formula	symmetry	functional	remark	hole eff. mass (directional harmonic avg.) [m0]
rhombohedral ordered Mg0.5Zn0.5SnO3	#146	BEEF-vdW	doubtful	2.394